hexagonal Ti (titanium) (P63/mmc, no. 194), N in an interstitial position, under 1 bar of N2, if no compound forms / r2SCAN+rVV10 on rescaled r2SCAN geometries (remark: the same calculation in r2SCAN missed its lab check on heats of solution; beyond the dilute limit, so only a formal value) / log10 of the solubility in N atoms per host atom (100 °C): 54.5 / log10 of the solubility in N atoms per host atom (400 °C): 28.2 / log10 of the solubility in N atoms per host atom (800 °C): 16.1
non-crystalline In–Ga–Zn oxide with [In]:[Ga]:[Zn] = 1:3:2, Zn atom (bonded to 4 O; 3.38 Å from the defect) at an O vacancy holding one H (charge +1; as H on metal; the missing O was bonded to 1 In, 1 Ga and 1 Zn; nearest metals Zn at 1.7 Å, Ga at 2.0 Å, In at 2.6 Å, Ga at 3.1 Å and Ga at 3.2 Å) / r2SCAN meta-GGA (remark: such values missed their lab check; a learned potential made the glass) / quadrupole coupling C_Q of ⁶⁷Zn: 12.3 MHz / field-gradient asymmetry η: 0.48
non-crystalline In–Ga–Zn oxide with [In]:[Ga]:[Zn] = 5:1:3, O atom (neighbours Zn at 1.97 Å (which has 4 O), Zn at 2.03 Å (4 O), In at 2.14 Å (5 O), In at 2.19 Å (5 O)), defect-free, quenched sample 3, 1 eV broadening, energy scale calibrated to ZnO's measured peak / LAK with a full core hole on r2SCAN geometries (remark: not checked against measurements; a learned potential made the glass) / peak cross-section of the O K-edge absorption (1st of 3 peaks): 1.05 Mb / peak cross-section of the O K-edge absorption (2nd of 3 peaks): 0.67 Mb / peak cross-section of the O K-edge absorption (3rd of 3 peaks): 0.40 Mb
H⁻ + IrO2H⁺ ion-pair channel of gas-phase IrO2H2 under electron impact / B2GP-PLYP-D3(BJ)//ωB97X-D3(BJ) (remark: not checked against measurements) / thermochemical threshold energy at 0 K: 11.98 eV
hydroxylated monoclinic HfO2(001), with 7.6 bridging OH per nm², N atom (in C6H18N3Sn; bonded to 2 C and Sn, and to Hf of the surface) of the adsorbed product of the step O-H* + Sn(NMe2)4 → O-Sn(NMe2)3* + HNMe2, coverage 0.95 per nm² / PBEsol ΔSCF on r2SCAN+rVV10 geometries (remark: its lab check passed, but had no case like this; the product may have lower forms) / core-level N 1s binding energy (from the vacuum level of the adsorbate-free surface, calibrated to one measured line): 403.35 eV
SiO2 (P3121), α-quartz structure, in compression along [0001], other stresses relaxed / r2SCAN meta-GGA (remark: past the first instability in r2SCAN) / transverse strain (perpendicular to the load and to [2-1-10], at 24% compressive strain): 12.7 %
CH3C(CH2)CH2 on the (321) surface of molybdenum / rev-vdW-DF2 / shortest bond from adsorbate C to surface Mo: 2.22 Å / longest C-C bond length within the adsorbate: 1.50 Å
gaseous sulfur dioxide (SO2), S atom (bonded to 2 O), isolated molecule / HSE06 ΔSCF on r2SCAN+rVV10 geometries / core-level S 2p3/2 binding energy (from the vacuum level, calibrated to one measured line): 174.97 eV / core-level S 2p3/2 binding-energy shift (relative to S bonded to 2 H in gaseous H2S): 4.76 eV
CCHCHCHC(C)CHC* → CCHC(C)CHCHCC* + H* on Ru(0001) precovered with 2.0 CN/nm², 1.02 nm² cell / harmonic transition-state theory on r2SCAN+rVV10//rev-vdW-DF2 (remark: the same calculation in rev-vdW-DF2 missed its lab check on clean surfaces' barriers) / log10 of the forward rate constant in s⁻¹ (200 °C): -1.1 / log10 of the forward rate constant in s⁻¹ (300 °C): 1.5 / log10 of the forward rate constant in s⁻¹ (400 °C): 3.3 / log10 of the backward rate constant in s⁻¹ (300 °C, per site at unit coverages): 3.4
non-crystalline In–Ga–Zn oxide with [In]:[Ga]:[Zn] = 3:1:1, Ga atom (bonded to 4 O at 1.83 to 1.87 Å), defect-free, quenched sample 4 / r2SCAN meta-GGA (remark: such values missed their lab check; a learned potential made the glass) / quadrupole coupling C_Q of ⁷¹Ga: -14.7 MHz / field-gradient asymmetry η: 0.60
gaseous tricarbonyl(1,3-cyclohexadiene)ruthenium (Ru(chd)(CO)3), Ru atom (bonded to 7 C), isolated molecule / HSE06 ΔSCF on r2SCAN+rVV10 geometries (remark: its lab check passed, but lacked some of these elements; its calibration, in a metal, may not carry over; less sure for a transition metal in a compound) / core-level Ru 3d5/2 binding energy (from the vacuum level, calibrated to one measured line): 287.27 eV
silicon-I, C–O defect pair (C_i–O_i), charge +1, Cs symmetry, local vibrational mode: the highest of 4 / RPBE at r2SCAN's lattice / harmonic wavenumber (64-site cell, one k-point): 1052 cm-1
reaction CHCHC* → C2H2* + C* on Ni/Si-terminated NiSi(010) (axes b < a < c) / harmonic transition-state theory on r2SCAN+rVV10//rev-vdW-DF2 (remark: the same calculation in rev-vdW-DF2 missed its lab check on barriers; the barrier may be too low, as DFT didn't follow the whole path) / log10 of the forward rate constant in s⁻¹ (200 °C): -1.1 / log10 of the forward rate constant in s⁻¹ (300 °C): 1.4 / log10 of the forward rate constant in s⁻¹ (400 °C): 3.2 / log10 of the backward rate constant in s⁻¹ (300 °C, per site at unit coverages): 4.1
the gas-phase dissociative ionization e⁻ + Si(NEt2)(OMe)2 → Si(NEt2)(OMe) + OCH3⁺ (rearranged) + 2 e⁻ / B2GP-PLYP-D3(BJ)//ωB97X-D3(BJ) (remark: not checked against measurements) / thermochemical threshold energy at 0 K: 9.96 eV
acid hydrolysis of the Sc–O bond in the Sc2O3 cluster model ScF2(H2O)-OSc(OH)2(H2O) by aqueous H3O⁺, 3 further explicit waters, etchant at 1 mol/L, hydrolysis / ωB97M-V/SMD//B3LYP-D4 (remark: this method missed its lab check; the metal has fewer neighbors than in many solids, so may react far more easily than its film; the metal may hold too few waters; ωB97M-V's barriers on metals are below measured ones; forms with a further bridge, which can be much lower, were left out) / Gibbs energy barrier at 25 °C (largest rise from the reactants or any minimum reached first): 57.5 kJ/mol / log10 of the Eyring rate per bond in s⁻¹ (25 °C, 1 mol/L of etchant): 2.7
baddeleyite (zirconia), As at the Zr position, charge 0, spin 1/2, about C1 symmetry, nucleus: As with 4 O at 1.78 to 2.15 Å, part of the defect and with the most spin / HSE06 hybrid DFT (remark: this charge is never the stable one; the isotropic part lacks core polarization; in a test radical the isotropic part was over 25% off the all-electron value) / isotropic ⁷⁵As hyperfine coupling a: 4739 MHz / axial ⁷⁵As hyperfine coupling b (A∥ = a + 2b): 96.1 MHz
tetragonal KNbO3(001) film (space group P4mm) between two short-circuited NiO2-terminated LaNiO3(001) electrodes, 17 cation planes thick, ending in KO, cubic perovskite LaNiO3 strained to fit the film, abrupt single-domain model / RPBE on r2SCAN+rVV10 geometries (remark: the same calculation in r2SCAN+rVV10 missed its lab check; sensitive to spin; carriers spilled into the film in r2SCAN+rVV10, so barriers and fields reflect a pinned band edge, not the interface; includes any change in the interface's bonding) / change in the electron barrier on polarization switching (pointing away from the electrode minus toward it): 0.65 eV
reaction FeH2(CO)(g) + e⁻ → FeH2⁻(g) + CO(g) / PBE0-D3(BJ)//ωB97X-D3(BJ) (remark: not checked against measurements; a ground state's spin is unsure) / thermochemical threshold energy at 0 K: -0.44 eV
bare (110) face of NiAl, C atom (bonded to O and Ni; one of 2 alike) of intact adsorbed Ni(CO)4, coverage 1.08 per nm² / r2SCAN on r2SCAN+rVV10 geometries (remark: partly dissociated, with a bond stretched by over 18%; at best metastable, as a reacted form is lower) / Bader charge of C (ground state): 0.98 e / Bader charge of C (with the core hole, counting its charge): 0.33 e / adsorbate's gain of Bader electrons with the core hole (which overstates the charge transfer): 0.95
bare W(110), reaction Hf(NEtMe)4 → C12H31HfN4* + H* (by C-H scission; Hf(NEtMe)4 = tetrakis(ethylmethylamido)hafnium) at a full inhibitor layer of 3-hexyne (bound by hexyne → C6H9* + ½ H2; 3.4 per nm²), 1.48 nm² cell, gas at 10 Pa / transition-state theory on rev-vdW-DF2//r2SCAN+rVV10 (remark: not checked against measurements; with estimated vibrations) / Arrhenius activation energy of the reaction from the adsorbed state (250 °C): 1.97 eV / log10 of the rate constant of the reaction from the adsorbed state in s⁻¹ (250 °C): -9.5 / log10 of the reverse rate constant in s⁻¹ (250 °C): 5.8 / log10 of the reaction probability per collision (250 °C): -24.1
isolated neutral K–Br atom pair, lowest electronic state found / scalar-relativistic r2SCAN / highest occupied orbital energy (0.2 Å apart): -5.44 eV / highest occupied orbital energy (0.25 Å apart): -6.02 eV / highest occupied orbital energy (0.3 Å apart): -5.54 eV / highest occupied orbital energy (0.35 Å apart): -5.57 eV / highest occupied orbital energy (0.4 Å apart): -5.23 eV / highest occupied orbital energy (0.45 Å apart): -4.62 eV
adsorbed SiBr3I on Si-terminated tetragonal MoSi2(112) / detailed balance with unit sticking on optB88-vdW//rev-vdW-DF2 (remark: the same calculation in rev-vdW-DF2 missed its lab check on binding energies; an adsorbate has partly split) / log10 of the desorption rate constant in s⁻¹ (200 °C): 4.4 / log10 of the desorption rate constant in s⁻¹ (300 °C): 6.4 / log10 of the desorption rate constant in s⁻¹ (400 °C): 7.8
gaseous HfF(NH2), name: amidofluorohafnium / ωB97M-V//ωB97X-D3(BJ) / Hf 5d share of the extra electron's orbital in the relaxed anion: 90 % / share of the extra electron's orbital in the relaxed anion that lies outside the free atoms' occupied shells: 9 % / root-mean-square radius of the extra electron's orbital in the relaxed anion: 1.7 Å
Ga–N bond cleavage in Ga(OH)2(H2O)-NHGa(OH)2(H2O) (a cluster model of GaN) by Cl⁻ in aqueous solution, 3 further explicit waters, etchant at 1 mol/L, a path on which the metal first binds the new group / ωB97M-V/SMD//B3LYP-D4 (remark: this method missed its lab check; the change with temperature is unreliable; the metal has fewer neighbors than in many solids, so may react far more easily than its film; the metal may hold too few waters; ωB97M-V's barriers on metals are below measured ones; forms with a further bridge, which can be much lower, were left out) / Gibbs energy barrier at 80 °C (largest rise from the reactants or any minimum reached first): 53.8 kJ/mol / log10 of the Eyring rate per bond in s⁻¹ (80 °C, 1 mol/L of etchant): 4.9
a-InZnO (In:Zn = 1:3), O atom (bonded to 2 In and 2 Zn; 3.17 Å from the defect) at an O vacancy (charge +2; the missing O was bonded to 4 In; nearest metals In at 2.2 Å, In at 2.5 Å, In at 2.6 Å, In at 2.6 Å and Zn at 2.9 Å) / LAK on r2SCAN geometries (remark: such values missed their lab check; a learned potential made the glass) / quadrupole coupling C_Q of ¹⁷O: 2.24 MHz
bare (100) face of TiN, reaction [C2H6N]* + Mo(PhEt)2 → [C2H6N]Mo(PhEt)* + PhEt (Mo(PhEt)2 = bis(ethylbenzene)molybdenum) at a full inhibitor layer of bis(dimethylamino)dimethylsilane (bound by SiMe2(NMe2)2 → SiC4H12N* + C2H6N*; 1.1 per nm²), 1.78 nm² cell / rev-vdW-DF2//r2SCAN+rVV10 (remark: not checked against measurements; from a constrained structure, not a true saddle; the true top may be higher) / activation barrier (from the adsorbed state): 2.15 eV
non-crystalline Ta2O5 with 4.7 surface OH groups per square nanometer, ethanol adsorbed, 1.27 nm² cell, gas at 10 Pa / transition-state theory on HSE06-D3(BJ)//r2SCAN+rVV10 (remark: not checked against measurements; one patch of a glass that a learned potential made; the slab has a lower form) / log10 of the equilibrium fractional coverage by the intact molecule, ignoring reactions (250 °C): -2.7
the reaction CH3NC* → CH2NC* + H* on Si-terminated Mo5Si3(110) / harmonic transition-state theory on r2SCAN+rVV10//rev-vdW-DF2 (remark: the same calculation in rev-vdW-DF2 missed its lab check on barriers) / log10 of the forward rate constant in s⁻¹ (200 °C): 4.0 / log10 of the forward rate constant in s⁻¹ (300 °C): 5.4 / log10 of the forward rate constant in s⁻¹ (400 °C): 6.5 / log10 of the backward rate constant in s⁻¹ (300 °C, per site at unit coverages): 5.1
substitutional Ga at a site 1.2 Å below the Cu(110) surface / rev-vdW-DF2 / height of Ga above the clean surface's top atoms: -0.93 Å / displacement of Ga from the lattice site: 0.23 Å / distance from Ga to the nearest Cu: 2.48 Å / Bader charge of Ga: 0.26 e / largest displacement of a host atom: 0.10 Å
wet chemical oxidation of the Si-Si bond of SiH(SiH3)2-SiH3 (Si cluster model) with aqueous H2SO5, 3 further explicit waters, etchant at 1 mol/L, its parts already together, one-step oxidation / PBE0-D3(BJ)/SMD//B3LYP-D4 (remark: this method missed its lab check) / Gibbs energy barrier at 25 °C (largest rise from the reactants or any minimum reached first): 114.6 kJ/mol / log10 of the Eyring rate per bond in s⁻¹ (25 °C, 1 mol/L of preassociated etchant): -7.3
organosilicate glass (SiCOH) with two methyl groups to three Si (modelled as Si27C18O45H54), one Ar atom, at one cell's lowest site, centred 3.14 Å from the nearest atom of the undisturbed glass, closest contact Ar to H 3.19 Å / r2SCAN+rVV10 (remark: not checked against measurements; the glass is a bond-switching model) / solution energy (from the free gas, negative if bound): -0.24 eV / zero-point correction to the solution energy: 0.01 eV
intergranular diffusion of Se along the Σ9 (221)[1-10] symmetric tilt boundary in fcc Ag / RPBE (remark: the same calculation in r2SCAN missed its lab check) / segregation energy from its most stable site in bulk Ag (negative if bound): -0.28 eV